First-principles data

When a surface W atom (bonded to 10 W, and to O and C of the adsorbate; 0.1 Å above the adsorbate-free surface's top heavy atom; one of 3 alike) beside intact adsorbed W(CO)6 on clean W(110) (adsorbate coverage of 0.88 per nm²) is calculated with PBEsol ΔSCF on r2SCAN+rVV10 geometries (remark: its lab check passed, but had no case like this; partly dissociated, with a bond stretched by over 18%; at best metastable, as a reacted form is lower), the core-level W 4f7/2 binding energy (from the Fermi level, calibrated to one measured line) is 31.49 eV and the core-level W 4f7/2 binding-energy shift (relative to the substrate's own line) is 0.10 eV.